{"formula": "Sc-Pd-Ga compound Sc3Pd2Ga", "sg": "P4/mmm, #123", "xc": "DFT (LDA)", "calculated bandgap energy [eV]": 0.0}
{"formula": "KLiZnTe2 (potassium lithium zinc telluride)", "sg": "P3m1, #156", "xc": "hybrid DFT (HSE06)", "calculated bandgap energy [eV]": 1.7}
{"formula": "GaAl3AsBi3", "sg": "P3m1, #156", "xc": "DFT (LDA)", "calculated bandgap energy [eV]": 0.0}
{"formula": "InGa2AlAs4 (indium gallium aluminum arsenide)", "sg": "Pmm2, #25", "case": "+0.8% biaxial strain in the (100) plane", "xc": "M08-HX", "calculated bandgap energy [eV]": 3.6}
{"formula": "ZrIrP (zirconium iridium phosphide)", "sg": "F-43m, #216", "xc": "HSE12", "calculated bandgap energy [eV]": 1.8}
{"formula": "Hg3SSe2", "sg": "P3m1, #156", "xc": "hybrid DFT (HSE06)", "calculated bandgap energy [eV]": 0.0}
{"formula": "Cd2Zr3O8 (cadmium zirconium oxide)", "sg": "C2/m, #12", "case": "-2.4% uniaxial strain along [001], other dimensions held", "xc": "DFT (PBEsol)", "calculated bandgap energy [eV]": 3.4}
{"formula": "Pt-Au-Cu-Sn compound Pt4AuCuSn2", "sg": "Amm2, #38", "xc": "SOGGA", "calculated bandgap energy [eV]": 0.0}